Computed values

Crystal, System, Method, Remark, Result
amorphous MgSiO3, "reaction Mg-O + H2O → Mg-OH + H-O of one molecule with one Mg-O bond, at one 1.97 Å bond picked for a low transition state and for a low product, with the attacked Mg bonded to 4 O, and the leaving O to 1 Si and 2 Mg at angles of 91° and 141° to the bond", r²SCAN+rVV10, "a learned potential made the glass; other bonds change too; rough, as the saddle's unstable mode wasn't resolved; the attacked bond doesn't fully break; a higher saddle may lie on the way", change in zero-point energy from the isolated gas molecule and empty glass to the transition state 0.06 eV
2×1-reconstructed clean Ge(001), "reaction SiH3CH3(g) → SiH2CH3* + H* (dissociative adsorption; SiH2CH3 goes to the Ga atom and H to the Ge atom) at the two atoms of one dimer (bare Ge and bare Ga), in-plane supercell area 2.56 nm²", RPBE//r²SCAN+rVV10, r2SCAN+rVV10 missed its lab check on barriers; one fragment hasn't reached its own site; other bonds change too, activation energy of the reverse reaction 0.31 eV
[Hf(C4H3O6)(OH)(H2O)3](aq), "capped octahedral, singlet, ligand bound by 1 alcohol O and 2 carboxyl O, protonated at alcohol O; ligand, in any protonation state: L-tartrate", B3LYP-D4/C-PCM with no outer waters, -, bond length from Hf to the ligand's alcohol O 2.045 Å; d_min(Hf–O_carboxyl) 2.151 Å; maximum Hf–O(carboxyl) bond distance 2.218 Å; r(Hf-OH) 2.030 Å; shortest hafnium–water bond length 2.257 Å; longest Hf–O(H2O) bond 2.286 Å
(10-10)-oriented β-Si3N4 with 4.5 NH2 and 4.5 NH surface species per nm², "band of the bend of NH bonded to two Si (mixed with the antisymmetric Si-N stretch of NH bonded to two Si; 6 modes per cell), 1.3 nm² per periodic cell", HSE06-D3(BJ), such values missed their lab check in r2SCAN+rVV10, intensity-weighted mean harmonic frequency 1178 1/cm